Calculated properties

crystal & system & method & remark & initial-state contribution to the Xe 3d5/2 core-level shift relative to Xe bonded to 2 F in gas-phase XeF$_{2}$ [eV] \\
\hline
pristine GaN(10$\bar{1}$0) & Xe atom (bonded to 2 F) of intact adsorbed XeF2, areal coverage of 1.01 per square nanometer & r2SCAN ΔSCF on r2SCAN+rVV10 geometries & not checked against measurements; at best metastable, as a reacted form is lower & 0.11 \\